{"formula": "Ru(0001) whose terrace holds 4.0 F atoms per nm²", "case": "etch step *RuOF2 + *F → RuOF3(g) (the Ru is an adatom, and takes F from the terrace), cell area 1.01 nm²", "xc": "RPBE//r2SCAN+rVV10", "remark": "not checked against measurements", "reaction energy with the product kept adsorbed in its lowest-energy geometry found [eV]": 0.40}
{"formula": "bond scission of adsorbed CHNH that gives CNH* and H* on molybdenum (110)", "xc": "RPBE//rev-vdW-DF2", "remark": "not checked against measurements", "reaction energy with each species adsorbed separately [eV]": -0.01}
{"formula": "amorphous SiO2 surface bearing 4.1 OH groups per nm²", "case": "reaction OH* + APTES → C9H22NO3Si* + H2O (APTES = (3-aminopropyl)triethoxysilane), supercell area of 1.45 nm²", "xc": "ωB97M-V//r2SCAN+rVV10", "remark": "not checked against measurements; one patch of a glass that a learned potential made; the slab has a lower form", "reaction energy to the adsorbed products, relative to the separated reactants [eV]": -1.20, "net reaction energy with reactants and products at infinite separation [eV]": -0.37, "energy cost of desorbing the volatile by-product [eV]": 0.84}
{"formula": "clean Cu(111)", "case": "reaction Ta(NMe2)5 → Ta(NMe2)4* + NMe2* (Ta(NMe2)5 = pentakis(dimethylamido)tantalum), supercell area of 0.88 nm²", "xc": "rev-vdW-DF2//r2SCAN+rVV10", "remark": "not checked against measurements", "reaction energy to the adsorbed products, relative to the separated reactants [eV]": -0.34}